Simulation summary

Q: What does r²SCAN give for a defect pair of a Sn-on-Hf substitution and a Cu interstitial defect in m-HfO₂ (ground-state structure at each charge state q) (remark: not checked against measurements)?
A: The transition level above valence band (+2/+1) is 1.72 eV, the pressure coefficient of the transition level's height above the valence band (+2/+1) is -1 meV/GPa and the pressure coefficient of the transition level's depth below the conduction band (+2/+1) is 7 meV/GPa.

Q: What does HISS give for a defect pair of a Ga-on-Si substitution and a Zr-on-Si substitution in α-quartz SiO₂ (P3₂21) (total magnetic moment 2 μB for q = +1 and 1 μB for q = 0, metastable configuration at q = +1) (remark: the same atoms are lower as another defect; this method missed its lab check)?
A: The transition level above valence band (+1/0) is 0.70 eV and the transition level below conduction band (+1/0) is 8.27 eV.

Q: What does HSE06 give for interstitial Si in diamond cubic Si (Fd-3m) (net spin 1 μB at charge +1 and 0 μB at charge 0, in a metastable form at charge +1) (remark: one charge is never the lowest (negative U))?
A: The transition level above valence band (+1/0) is 0.34 eV and the transition level below conduction band (+1/0) is 0.80 eV.

Task: estimate the DD-r2SCAN result for a defect pair of a F interstitial defect and a H interstitial defect in hexagonal GaN (net magnetization 0 μB (q = +2), 1 μB (q = +1)) (remark: the same atoms are lower as another defect; it has rearranged away from the named sites).
Answer: transition level above valence band (+2/+1) 1.46 eV and transition level below conduction band (+2/+1) 2.23 eV

Task: estimate the HSE06 result for Ca on Zr's site next to Nb on Zr's site in monoclinic ZrO2 (P21/c) (in its lowest form at each charge) (remark: the pair may not be bound; not checked against measurements).
Answer: transition level above valence band (-2/-3) 4.90 eV, pressure coefficient of the transition level's height above the valence band (-2/-3) 26 meV/GPa and pressure coefficient of the transition level's depth below the conduction band (-2/-3) -29 meV/GPa

Task: estimate the HSE06 result for a Mn interstitial defect in Al₂MgO₄ spinel (remark: a lower state may be missing; less sure for a partly filled d or f shell; the host's gap may be too narrow; this method missed its lab check).
Answer: transition level above valence band (+4/+3) 0.85 eV, transition level below conduction band (+4/+3) 6.33 eV, transition level above valence band (+3/+2) 1.96 eV, transition level below conduction band (+3/+2) 5.22 eV, transition level above valence band (+2/+1) 5.54 eV and transition level below conduction band (+2/+1) 1.64 eV

Q: What does r²SCAN give for a defect pair of an Y-on-Al substitution and a missing O atom in alpha-Al₂O₃ (ground-state structure at each charge state q) (remark: not checked against measurements)?
A: The transition level above valence band (+1/0) is 3.60 eV, the pressure coefficient of the transition level's height above the valence band (+1/0) is -1 meV/GPa and the pressure coefficient of the transition level's depth below the conduction band (+1/0) is 51 meV/GPa.

Task: estimate the HSE06 result for a defect pair of a C-on-Si antisite defect and a Cl-on-C substitution in 4H-SiC (P6₃mc) (on a hexagonal C lattice site and a quasi-cubic Si lattice site, total spin moment 1 μB in the 0 charge state and 0 μB in the -1 charge state) (remark: the same atoms are lower as another defect; depends on the cell's size).
Answer: transition level above valence band (0/-1) 2.91 eV and transition level below conduction band (0/-1) 0.23 eV

Task: estimate the r2SCAN+rVV10 with HSE06 band edges result for a Gd-on-Mo substitution in 2H-MoTe₂ (remark: the carriers may be the host's own; this method missed its lab check; 4f levels left out).
Answer: transition level above valence band (0/-1) 0.47 eV, transition level below conduction band (0/-1) 0.72 eV, transition level above valence band (-1/-2) 0.78 eV and transition level below conduction band (-1/-2) 0.41 eV

Q: What does r2SCAN+rVV10 with HSE06 band edges give for a Ga-on-Ge substitution in Ge₄Se₃S (P-1) (chemically ordered alloy, 2i lattice site, coordination shell of 1 S and 2 Se with mean radius 2.53 Å) (remark: a charge may not be stable; this method missed its lab check)?
A: The transition level above valence band (+1/0) is 0.29 eV, the transition level below conduction band (+1/0) is 1.16 eV, the transition level above valence band (0/-1) is 0.48 eV and the transition level below conduction band (0/-1) is 0.98 eV.

Task: estimate the G0W0@r2SCAN + r2SCAN relaxation energies result for an Au interstitial defect in hafnium zirconium oxide (HfZrO₄) (P-1) (ordered alloy) (remark: a lower state may be missing; spin-orbit coupling matters here, and is left out; less sure for a partly filled d or f shell; the carriers may be the host's own; an unsure finite-size correction; the host's gap may be too narrow; not converged with the cell's size; not checked against measurements).
Answer: transition level above valence band (+3/+1) 1.99 eV

Task: estimate the HISS result for a divacancy (V2) in diamond-cubic Ge (Fd-3m) (net magnetization 2 μB (q = -2), 1 μB (q = -3)) (remark: the spin is unsure; this method missed its lab check).
Answer: transition level above valence band (-2/-3) 0.67 eV and transition level below conduction band (-2/-3) 0.39 eV

Q: What does HSE06 give for an O interstitial defect in Al₂SbAs (P-4m2) (ordered alloy) (remark: a lower state may be missing; spin-orbit coupling matters here, and is left out; this method missed its lab check)?
A: The transition level above valence band (-1/-2) is 0.80 eV and the transition level below conduction band (-1/-2) is 0.55 eV.

Q: What does r2SCAN+rVV10 with HSE06 band edges give for an Ag-on-Mo substitution in 3R-MoS₂ (R3m) (remark: less sure for a partly filled d or f shell; a charge may not be stable; a lower state may be missing)?
A: The transition level above valence band (-1/-2) is 1.16 eV and the transition level below conduction band (-1/-2) is 0.27 eV.

Q: What does HSE06 on r2SCAN geometries give for an extra Co atom in amorphous SiOₓ with x = 1.75 (ensemble mean over amorphous models, lowest-energy site in each) (remark: not checked against measurements; the glass is a bond-switching model; charge or spin leaves the guest in some cells; inside a band)?
A: The transition level above valence band (+3/+2) is -0.69 eV.

Task: estimate the r2SCAN with HSE06 band edges result for a Cd-on-Al substitution in scandium aluminum nitride (ScAl₇N₈) (Cm) (atomically ordered alloy, substitution at the 2a Wyckoff site, 4 neighbouring N atoms, average site–N distance 1.91 Å) (remark: the host's gap may be too narrow; this method missed its lab check).
Answer: transition level above valence band (0/-1) 1.19 eV and transition level below conduction band (0/-1) 4.15 eV

Task: estimate the dielectric-dependent range-separated hybrid r2SCAN result for a single-atom Ni adsorbate on free-standing monolayer 2H-WS₂ at −2% biaxial strain (remark: a charge is only barely stable; such values missed their lab check).
Answer: transition level above valence band (0/-1) 3.01 eV, transition level below conduction band (0/-1) 0.12 eV and transition level relative to the vacuum level (0/-1) -3.35 eV

Q: What does r2SCAN+rVV10 give for an adatom of Fe on free-standing monolayer h-BN (remark: such values missed their lab check)?
A: The transition level above valence band (+1/0) is 0.99 eV, the transition level relative to the vacuum level (+1/0) is -5.05 eV, the transition level above valence band (0/-1) is 4.45 eV and the transition level relative to the vacuum level (0/-1) is -1.60 eV.

Q: What does DD-RSH-CAM give for a N-on-Sb substitution in gallium aluminum antimonide (GaAlSb₂) (P-4m2) (ordered alloy) (remark: spin-orbit coupling matters here, and is left out; a charge may not be stable)?
A: The transition level above valence band (0/-1) is 1.04 eV, the transition level below conduction band (0/-1) is 0.12 eV, the transition level above valence band (-1/-2) is 1.12 eV and the transition level below conduction band (-1/-2) is 0.04 eV.

Task: estimate the r²SCAN result for a Sn-on-P substitution in zincblende GaP (F-43m) (ground-state structure at each charge state q) (remark: not checked against measurements).
Answer: transition level above valence band (0/-1) 0.35 eV, pressure coefficient of the transition level's height above the valence band (0/-1) -1 meV/GPa and pressure coefficient of the transition level's depth below the conduction band (0/-1) -18 meV/GPa

Task: estimate the DD-r2SCAN result for a defect pair of a Ti-on-In substitution and a missing In atom in cubic In₂O₃ (at In sites with 6 O neighbors (average 2.18 Å) and 6 O neighbors (average 2.19 Å), spin moment 1 μB in the +1 charge state and 0 μB in the 0 charge state) (remark: one charge is never the lowest (negative U)).
Answer: transition level above valence band (+1/0) 2.32 eV and transition level below conduction band (+1/0) 1.20 eV

Task: estimate the HSE06 result for Fe on Mg's site in MgZnSe2 (P-4m2) (an ordered alloy) (remark: less sure for a partly filled d or f shell; the host's gap may be too narrow; this method missed its lab check).
Answer: transition level above valence band (+1/0) 0.62 eV and transition level below conduction band (+1/0) 2.32 eV

Task: estimate the G0W0@r2SCAN + r2SCAN relaxation energies result for a Gd-on-Al substitution in Al₇BN₈ (Cm) (ordered-alloy cell, site 4b, N coordination number 4, mean interatomic distance to these N atoms 1.90 Å) (remark: a charge may not be stable; the carriers may be the host's own; the host's gap may be too narrow; not converged with the cell's size; not checked against measurements; 4f levels left out).
Answer: transition level above valence band (-1/-2) 5.06 eV

Task: estimate the r2SCAN+rVV10 result for Zr on Mo's site beside an adatom of H in free-standing monolayer 2H-MoSe2 (remark: depends on the cell's size; the same atoms are lower as another defect; such values missed their lab check).
Answer: transition level above valence band (+1/0) -0.26 eV, transition level below conduction band (+1/0) 1.83 eV and transition level relative to the vacuum level (+1/0) -5.84 eV

Task: estimate the DD-RSH-CAM result for a Sn-on-Se substitution in magnesium zinc selenide (MgZn₇Se₈) (F-43m) (ordered alloy, 16e site, CN = 4 (Zn), mean bond 2.47 Å).
Answer: transition level above valence band (+4/+1) 0.81 eV, transition level below conduction band (+4/+1) 2.39 eV, transition level above valence band (+1/0) 1.64 eV, transition level below conduction band (+1/0) 1.56 eV, transition level above valence band (0/-1) 2.10 eV and transition level below conduction band (0/-1) 1.10 eV

Q: What does HSE06 give for a vanadium-on-Ga substitution in beta-Ga₂O₃ (C2/m) (ground-state structure at each charge state q) (remark: not checked against measurements)?
A: The transition level above valence band (+1/0) is 2.35 eV, the pressure coefficient of the transition level's height above the valence band (+1/0) is 16 meV/GPa and the pressure coefficient of the transition level's depth below the conduction band (+1/0) is 31 meV/GPa.

Task: estimate the HSE06 result for interstitial H in Zn4SeS3 (P-43m) (an ordered alloy) (remark: a lower state may be missing; the host's gap may be too narrow).
Answer: transition level above valence band (+1/-1) 1.94 eV and transition level below conduction band (+1/-1) 1.10 eV

Task: estimate the DD-RSH-CAM result for an Al-on-Cd substitution in magnesium cadmium telluride (Mg₃CdTe₄) (P-43m) (ordered alloy) (remark: spin-orbit coupling matters here, and is left out; this method missed its lab check).
Answer: transition level above valence band (+1/-1) 2.94 eV and transition level below conduction band (+1/-1) 0.42 eV

Task: estimate the HSE06 result for Pb on Al's site in InAl3P4 (P-43m) (an ordered alloy) (remark: spin-orbit coupling matters here, and is left out; the host's gap may be too narrow; this method missed its lab check).
Answer: transition level above valence band (+1/0) 1.70 eV, transition level below conduction band (+1/0) 0.70 eV, transition level above valence band (0/-1) 2.12 eV and transition level below conduction band (0/-1) 0.29 eV

Task: estimate the HSE06 result for a Mo-on-Ba substitution in rhombohedral TiBaO₃ (remark: a charge may not be stable; less sure for a partly filled d or f shell; the host's gap is unsure).
Answer: transition level above valence band (+2/+1) 2.62 eV and transition level below conduction band (+2/+1) 1.53 eV

Q: What does r²SCAN give for a defect pair of a C-on-N substitution and a H interstitial defect in β-Si₃N₄ (3-fold Si-coordinated N site, mean distance 1.74 Å, total magnetic moment 1 μB for q = -1 and 0 μB for q = -2, metastable configuration for q = -2) (remark: one charge is never the lowest (negative U); the pair isn't bound at some charges; this method missed its lab check)?
A: The transition level above valence band (-1/-2) is 4.77 eV and the transition level below conduction band (-1/-2) is 0.21 eV.

Q: What does DD-r2SCAN give for a defect pair of a Cu-on-Ga substitution and a Sn-on-Ga substitution in zincblende GaAs (ground-state structure at each charge state q)?
A: The transition level above valence band (0/-1) is 0.33 eV, the pressure coefficient of the transition level's height above the valence band (0/-1) is 1 meV/GPa and the pressure coefficient of the transition level's depth below the conduction band (0/-1) is 113 meV/GPa.